According to r2SCAN, the (100) facet of Ni₃GeSe₄ (I4̄2m) (13.4 Å film) has a work function φ of 4.89 eV.
At the MVS level, the (001) surface of Hf2RuAu6 (C2/m) (12.4 Å film) shows a density of states within about 0.2 eV of the Fermi energy of 0.348 states/eV per atom.
According to MACE-MPA-0 (machine-learned potential), In₂Ba₃O₅Se (P4/mmm) has an atomic volume of 19.7 A^3/atom.
At the r2SCAN level, the (101̄0) facet of Pt₅Mo (P6̄2m) (12.4 Å film) shows an average nearest-neighbor distance ⟨dNN⟩ of 2.704 Å, a separation of the film's two opposite outermost atomic planes of 10.96 Å and a minimum interatomic distance of 2.635 Å.
According to r2SCAN, Pt₃Nb (I4/mmm) has a unit-cell parameter a of 3.939 Å and a unit-cell parameter c of 8.060 Å.
According to r2SCAN, a neutral Te vacancy (site 1 of 4) in Cd7SSe2Te4 (Cm) (28-atom cell) has a mean outward NN displacement Δr around the defect of -0.369 Å and a maximum host-atom displacement Δr_max of 0.967 Å.
At the PBEsol level, a neutral vanadium-on-niobium antisite defect (site 3 of 3) in V₂Nb₃C₂N₃ (P3m1) (40-atom cell, from the pure elements) shows a formation energy of 0.17 eV.
At the optPBE-vdW level, a neutral V_La center in ZnLa₂Ca (P4/mmm) (32-atom cell, from the pure elements) (remark: doubtful: it includes the strain energy of another functional's geometry) shows a formation energy of 1.50 eV.
At the HSEsol level, a neutral Pd vacancy in Pd2Au (I4/mmm) (27-atom cell) shows a density of states within about 0.4 eV of the Fermi energy of 0.758 states/eV per atom.
According to PBEsol+DMFT, a sheet of VOF2 (Imm2) (1 layer) has a largest screened d-shell local moment in the paramagnetic phase of 1.053 Bohr magnetons and a maximum instantaneous local moment of a d shell of 1.560 Bohr magnetons.
At the r2SCAN level, SrAc2S2H4 (I4/mmm) shows a calculated max. energy gap near EF of 1.720 eV and a calculated electronic gap between occupied and empty levels of 1.720 eV.
At the r2SCAN+D3(BJ) level, a nanosheet of Nb₂PdS₄Se₂ (C2/m) (2 layers) shows a work function φ of 5.44 eV.
At the r2SCAN+rVV10 level, a Sn_Ir center in IrBaCsH₆ (F4̄3m) (1 in 8) shows a net magnetic moment of the simulation cell (spin only) of 1 Bohr magnetons and a largest local magnetic moment (spin contribution) of 0.021 Bohr magnetons.
According to r2SCAN, a Sc_Sr center in Al₃Sr₃Ge₂SbO₁₄ (P321) (1 in 6) has a unit-cell parameter a of 8.147 Å, a unit-cell parameter c of 5.116 Å, an average distance from the dopant site to its 8 nearest neighbors of 2.372 Å and a relative change in volume per atom of -2.872 %.
According to TPSS, a neutral V_Sc center in cubic Laves phase Ir₂Sc (24-atom cell, Ir-rich) (remark: doubtful: it includes the strain energy of another functional's geometry) has a formation energy of 2.16 eV.
According to r2SCAN, a neutral V_Au center in In₄AuRh₅ (P4/mmm) (40-atom cell, from the pure elements) has a formation energy of 1.59 eV.
According to HSE06, MnCoS₃ (P2₁/m) has a calculated band gap of 0.00 eV.
According to HSE06+D3(BJ), ordered Hf₀.₇₅Zr₀.₂₅Se₂ (R3̄m) has an atomic volume of 24.2 A^3/atom.
According to HSE06, Ca₄Sr₃Ba₂ (C2/m) (remark: doubtful: it includes the strain energy of another functional's geometry) has an E_form of 0.02 eV per atom.
At the PBEsol+SOC level, Pt2Si (P31m) shows a density of states within about 0.4 eV of the Fermi energy of 0.207 states/eV per atom.
According to BEEF-vdW, a Cd_Ag center (next to 6 Ag and 6 Pt) in Ag₃Pt₂ (R3̄m) (1 in 21) has a density of states within about 0.4 eV of the Fermi energy of 0.399 states/eV per atom.
According to HISS, the (100) facet of LaMgNO (Pca2₁) (5.7 Å film) has a VBM depth below vacuum of 4.15 eV.
According to HSE06, the (101̄0) facet of Ni₃Sc₂Si (P6₃/mmc) (4.3 Å film) has a calculated band gap of 0.00 eV.
At the LDA level, the (112̄0) facet of Hg₂U (P6/mmm) (5.1 Å film) shows a net magnetic moment μ of 1.14 μ_B/atom.